Pt$_{4}$Ni$_{2}$Ge$_{3}$ [Amm2] by optB88-vdW (remark: doubtful: it includes the strain energy of another functional's geometry) → formation energy -0.24 eV/atom
Hg$_{2}$SSe [R-3m] by SevenNet-0 (machine-learned potential) → formation energy 0.01 eV/atom
Co$_{10}$Rh$_{5}$Ni [Pm] by r²SCAN+rVV10 (remark: doubtful: it includes the strain energy of another functional's geometry) → formation energy 0.00 eV/atom
In2Al2AsSb3 [Pmm2] by DFT-r2SCAN → formation energy -0.29 eV/atom
anhydrite (CaSO$_{4}$) by SevenNet-0 (machine-learned potential) → formation energy -2.24 eV/atom; vs measured: formation enthalpy = -342.4 kcal/mol (anhydrite, 298 K)
NaLiC$_{2}$ [C2/c] by PET-OMat-S (machine-learned potential) → formation energy 0.08 eV/atom
MoV$_{3}$O$_{8}$ [C2/m] by TPSS (remark: doubtful: it includes the strain energy of another functional's geometry) → formation energy -2.23 eV/atom
Pb$_{2}$SnTiO$_{6}$ [P4/mmm] by DFT-PBEsol → formation energy -1.95 eV/atom
EuRu2CP [Cmcm] by PBE+U → formation energy -0.45 eV/atom
LiTaO3 [R-3c] by r²SCAN+D3(BJ) → formation energy -2.95 eV/atom; vs measured: LiTaO3 (hexagonal, R3c): formation enthalpy = -1419.2 kJ/mol (298 K)
SnCuPF [P4/mmm] by DFT-PBEsol → formation energy -0.65 eV/atom
In2TeN [Imma] by DFT-PBE → formation energy 0.34 eV/atom
Ta$_{3}$Ir$_{2}$Co$_{6}$Al [Cm] by DFT-PBEsol → formation energy -0.27 eV/atom
SnZnTe$_{2}$ [R-3m] by DFT-PBEsol → formation energy -0.19 eV/atom
In$_{5}$Sn [R32] by PET-MAD-S 1.6 (machine-learned potential) → formation energy 0.05 eV/atom
Sr$_{2}$ZrTiO$_{6}$ [P4/mmm] by DFT (LDA) (remark: doubtful: it includes the strain energy of another functional's geometry) → formation energy -3.56 eV/atom